compound & system & functional & remark & site-averaged aa component of the Na Born effective charge tensor [e] & average Born effective charge of Na along the b axis [e] & average dynamical effective charge of sodium in the c direction [e] & site-averaged aa component of the Ta Born effective charge tensor [e] & average Born effective charge of Ta along the b axis [e] & average dynamical effective charge of tantalum in the c direction [e] \\
\hline
NaTaO3 with the perovskite structure & epitaxial (111) film, +2% in-plane biaxial strain, P21/c symmetry, axes apc ≤ bpc ≤ cpc & PBEsol on r²SCAN+rVV10 geometries & not checked against measurements & 1.09 & 1.09 & 1.10 & 8.39 & 8.39 & 8.41 \\